Computed values

r2SCAN gives orthorhombic YCo$_{2}$Zn$_{10}$ in Fmmm, No. 69 an Y 4d partial density of states at the Fermi level per eV per Y atom of 0.96, a Co 3d partial density of states at the Fermi level per eV per Co atom of 0.48 and a Zn 3d partial density of states at the Fermi level per eV per Zn atom of 0.008.